Calculated properties

When Fe on Ga's site next to O on N's site in wurtzite GaN (space group P63mc) (charge +1, spin 5/2, about Cs symmetry, nucleus: Ga with 4 N at 1.94 to 1.96 Å, 3.18 Å from the atom with the most spin, mean of 2 alike) is calculated with HSE06 (remark: the isotropic part lacks core polarization), the ⁶⁹Ga principal hyperfine coupling constant (smallest in magnitude) is 4.93 MHz, the middle principal value of A(⁶⁹Ga) by magnitude is 5.63 MHz and the largest-magnitude principal value of the ⁶⁹Ga hyperfine tensor is 8.80 MHz.
We ran HSE06 on Se on O's site in β-Ga2O3 (space group C2/m) (charge +3, spin 1/2, on the O site with 3 Ga at a mean 1.91 Å, about C1 symmetry, nucleus: Ga with 5 O at 1.88 to 2.02 Å and 1 Se at 2.89 Å, 2.89 Å from the atom with the most spin) (remark: this charge is never the stable one; the isotropic part lacks core polarization) and found that its ⁶⁹Ga principal hyperfine coupling constant (smallest in magnitude) is -15.1 MHz, its middle principal value of A(⁶⁹Ga) by magnitude is -18.4 MHz and its largest-magnitude principal value of the ⁶⁹Ga hyperfine tensor is -18.6 MHz.